First-principles data

Formula & System & Theory & Remark & Core-level Si 2p binding-energy shift (relative to the same atom without the defect) [eV] \\
\hline
SiO2 on Si(001) under 1.5% biaxial tension & Si atom (bonded to 4 O at 1.53 to 1.70 Å; 1.5 Å from the defect's centre; 4.0 Å into the amorphous SiO2 from the interface) at an O dangling bond (backed by one Si) (charge -1; 5.5 Å into the amorphous SiO2 from the interface) in a stack & r²SCAN ΔSCF on HSE06 geometries & atoms' shifts narrowly missed their lab check; one small model of the interface; the frozen core made Si's shifts 12% too large in test molecules & -2.66 \\